Simulation summary

We ran r2SCAN on Ba4AlNbO8 (space group Cmmm) and found that its Ba 5p electron count per atom (filled states) is 5.9, its band center ε_5p − E_VBM of occupied Ba states is -10.87 eV, its Al 3p electron count per atom (filled states) is 0.7, its band center ε_3p − E_VBM of occupied Al states is -3.59 eV, its Nb 4d electron count per atom (filled states) is 2.7 and its band center ε_4d − E_VBM of occupied Nb states is -3.78 eV.
When RhAu2Zn2 (space group Cmmm) is calculated with r2SCAN, the mean atoms-in-molecules (AIM) charge on Rh is -0.51 e, the mean atoms-in-molecules (AIM) charge on Au is -0.31 e and the mean atoms-in-molecules (AIM) charge on Zn is 0.57 e.
When La8Sn5Te (space group I-4) is calculated with r2SCAN, the La 5d electron count per atom (filled states) is 2.1, the band center ε_5d − EF of occupied La states is -1.91 eV, the La 4f electron count per atom (filled states) is 0.1, the band center ε_4f − EF of occupied La states is -1.32 eV, the Sn 5s electron count per atom (filled states) is 1.4 and the band center ε_5s − EF of occupied Sn states is -6.97 eV.
We ran r²SCAN+U+rVV10 on K6Mn3Br14 (space group P3) and found that its volume magnetization μ0M is 0.20 T.
We ran r²SCAN+U on CaMg30CoO32 (space group P4/mmm) and found that its first-neighbor distance r(Mg–O) is 2.01 Å, its first-neighbor distance r(Co–O) is 2.02 Å and its first-neighbor distance r(Ca–O) is 2.21 Å.
When Pb2Se5 (space group P1) is calculated with r²SCAN+rVV10, the effective electron mass at 2° to the a direction is 0.12 m₀, the electron effective mass at 2° from the normal to the ac plane is 1.4 m₀ and the conduction-band effective mass at 3° from the c axis is 3.0 m₀.
We ran r2SCAN on YAgAu2Ga2 (space group P-3m1) and found that its ωp is 5.88 eV, its rms electron group velocity at EF is 7.59 ×10⁵ m/s, its bulk resistivity × electron mean free path is 11.4 ×10⁻¹⁶ Ω m², its minimum plasma energy ħω_p is 5.32 eV, its ωp,max is 6.15 eV and its resistivity–mean free path product along the best axis is 10.9 ×10⁻¹⁶ Ω m².
When Rb3Tm2Cu4Br13 (space group Pn-3) is calculated with r²SCAN+rVV10, the band center ε_4p − E_VBM of occupied Br states is -3.56 eV.